Simulation summary

1. Bi2Sb2Se3Te3 in #160: PBE+D3 (remark: doubtful: the gap is so narrow that the bands may be inverted) mean electron effective mass 0.17 m_e
2. WSSe in #8, biaxially strained by -1.6% in the (100) plane: PBE+D3(BJ) (remark: doubtful) mean electron effective mass 0.43 m_e
3. ZrSn2S6 in #12, -2.25% equibiaxial strain in (001), other strain components zero: rev-vdW-DF2 mean electron effective mass 0.65 m_e
4. NaCrP2S7 in C2: rSCAN (remark: doubtful) mean electron effective mass 2.02 m_e
5. Cu3NbSe2S2 in #35, biaxially strained by -1% in the (001) plane: r2SCAN meta-GGA mean electron effective mass 1.12 m_e
6. ordered Ga1.5Al0.5O3 in #8, -0.8% uniaxial strain parallel to [010]: PBEsol+D3 mean electron effective mass 0.26 m_e
7. LaSi2TaO8 in #119: r2SCAN meta-GGA (remark: doubtful) mean electron effective mass 2.41 m_e
8. Pb2ZrHfO6 in #38: DFT (PBEsol) mean electron effective mass 0.32 m_e
9. Cd3Br4Cl2 in P-1: r2SCAN+D3(BJ) mean electron effective mass 0.32 m_e
10. LuNbO4 in #65: DFT (PBE) mean electron effective mass 0.82 m_e
11. HfZr2SiO8 in #82, P = 15 GPa: DFT (PBE) (remark: doubtful) mean electron effective mass 1.40 m_e
12. CsBrF in #139, biaxially strained by +1.5% in the (001) plane: DFT (PBEsol) mean electron effective mass 1.34 m_e
13. ordered In0.5Al0.5Sb in #156, +1% uniaxial strain parallel to [11-20]: GLLB-SC mean electron effective mass 0.06 m_e
14. ZnSnCl6 in #148: PBEsol+D3 mean electron effective mass 0.47 m_e
15. LiAgIn2Se4 in #82: PBE+D3 mean electron effective mass 0.11 m_e
16. Ba2MgF6 in #164, cell parameters taken from Pb2MgF6: DFT (PBE) mean electron effective mass 0.49 m_e
17. ordered W0.5Mo0.5S2 in #6, biaxially strained by +0.5% in the (001) plane: PBE+D3(BJ) (remark: doubtful) mean electron effective mass 0.63 m_e
18. In2BAlN4 in #82, biaxially strained by +2% in the (001) plane: PBEsol+D3 mean electron effective mass 0.21 m_e
19. TiWO5 in #107: r2SCAN meta-GGA (remark: doubtful) mean electron effective mass 0.41 m_e
20. 21R-SiC, biaxially strained by +0.5% in the (11-20) plane: DFT-LDA mean electron effective mass 0.51 m_e; vs experiment: unstrained SiC (phase not stated): electron mass = 0.6 m_e
21. Sc3GaO6 in R3: DFT (PBE) mean electron effective mass 1.71 m_e
22. BaPbZr2O6 in #38: DFT-LDA (remark: doubtful: the result may have an error that comes from the set-up or the analysis) mean electron effective mass 0.59 m_e
23. ScIn3O6 in #146: DFT-LDA mean electron effective mass 0.28 m_e
24. MgGeO3 in #12, biaxially strained by -2% in the (001) plane: revPBE+D3(BJ) mean electron effective mass 0.36 m_e
25. Li2SrSnS4 in #121, P = 3 GPa: r2SCAN meta-GGA mean electron effective mass 0.75 m_e
26. SrSnBr4 in P4/nmm, at 1 GPa: r2SCAN+rVV10 mean electron effective mass 0.53 m_e
27. SnSi2O6 in #21, P = 5 GPa: r2SCAN meta-GGA mean electron effective mass 0.62 m_e
28. matlockite-type BaFCl in P4/nmm: rSCAN mean electron effective mass 0.55 m_e
29. Pb2AlSbO6 in #123: DFT (PBEsol) mean electron effective mass 0.33 m_e
30. Pb2Sc2Se5 in #164: DFT-LDA (remark: doubtful: the gap is so narrow that the bands may be inverted) mean electron effective mass 1.02 m_e
31. CsKS in F-43m: r2SCAN+D4 mean electron effective mass 0.37 m_e
32. In6WO12 in R-3, +4.5% biaxial strain in the (0001) plane, other dimensions held: DFT (PBEsol) mean electron effective mass 0.21 m_e